Compound  Case  Functional  Remark  a_iso(²⁷Al) [MHz]  ²⁷Al anisotropic hyperfine constant b (A∥ = a + 2b) [MHz]
wurtzite aluminum nitride  Ni replacing Al, charge -2, spin 1/2, about Cs symmetry, nucleus: Al with 4 N at 1.88 to 1.89 Å, 5.06 Å from the atom with the most spin  DD-PBE0 on HSE06 geometries  the isotropic part lacks core polarization  3.59  0.43